Calculated properties

When rhombohedral Hg1 In4 P4 S1 (space group R3m, #160) (temperature: 600 K) is calculated with r2SCAN+rVV10, the phonon frequency below which 50% of the heat is carried is 69 cm^-1 and the phonon frequency below which 90% of the heat is carried is 132 cm^-1.
We ran DFT (r2SCAN) on cubic Fe1 Hf1 Ru1 Sn1 (space group F-43m, #216) and found that its phonon free energy at 50 K is 32 meV atom⁻¹, its phonon free energy at 100 K is 29 meV atom⁻¹, its phonon free energy at 200 K is 12 meV atom⁻¹, its phonon free energy at 298 K is -15 meV atom⁻¹, its phonon free energy at 600 K is -143 meV atom⁻¹ and its phonon free energy at 1000 K is -371 meV atom⁻¹.
We ran r2SCAN+U on monoclinic Fe1 O6 Sr1 Te1 (space group C2, #5) (temperature: 600 K) and found that its κ_lat (a axis) is 3.8 W/mK, its κL,b is 3.7 W/mK and its LTC along the c-axis is 2.1 W/mK.
When BaCdSbF (space group P4/nmm) is calculated with HSE06 + spin-orbit coupling, the intrinsic σ/τ along the a axis at 600 K is 0.014 ×10¹⁸ per Ω m s, the intrinsic σ/τ along the a axis at 900 K is 0.20 ×10¹⁸ per Ω m s, the σcc/τ at zero doping and T = 600 K is 0.00043 ×10¹⁸ per Ω m s and the σcc/τ at zero doping and T = 900 K is 0.0046 ×10¹⁸ per Ω m s.